Calculated properties

Formula	Space group	System	Theory	Remark	Result
hydroxylated α-cristobalite SiO2(101) (single silanols, 4.9 OH/nm²)	-	band of the C-C stretch of CH2 bonded to two C (mixed with the bend of CH bonded to two C and Ir; rock of CH2 bonded to two C; the 3rd highest in wavenumber of 4 such; one mode per cell) at the reacting site after the step O-H* + Ir(EtCp)(cod) → O-Ir(cod)* + EtCpH (cod = 1,5-cyclooctadiene), simulation cell of 1.6 nm²	rev-vdW-DF2	the product may have lower forms	mean length of the bonds involved in the stretch 1.531 Å
reaction Cu(iPr-amd)* → Cu(CH3CH(CH2)NC(CH3)NCH(CH3)CH3)* + H* on Al-terminated θ-CuAl2(001) precovered with 2.7 CH3CH(CH2)CH3 per nm²	-	1.83 nm² cell, iPr-amd: N,N'-diisopropylacetamidinate	harmonic transition-state theory on optB88-vdW//rev-vdW-DF2	the same calculation in rev-vdW-DF2 missed its lab check on clean surfaces' barriers; the surface itself rearranges; the layer rearranges into a lower form than its reference; counts from the reactant's rearranged layer; the search may have missed a lower arrangement of the layer; may be too fast, as any rise to the separated fragments isn't counted	log10 of the forward rate constant in s⁻¹ at 200 °C -5.9; log10 of the forward rate constant in s⁻¹ at 300 °C -2.7; log10 of the forward rate constant in s⁻¹ at 400 °C -0.5
atomic H adsorbed on Ru/Si-terminated CsCl-type RuSi(110) precovered with 10.3 H per nm²	-	A = 0.97 nm²	rev-vdW-DF2	this method missed its lab check on clean surfaces; an adsorbed state may be short-lived	formation energy referenced to gas-phase H2 -0.07 eV; shift in adsorption energy vs. the clean surface (positive if weaker) 0.15 eV
NiAl	Pm-3m	in shear on (112) along [11-1], other stresses relaxed	r²SCAN	past the first instability in r2SCAN	relative volume change at 35% shear strain 5.9 %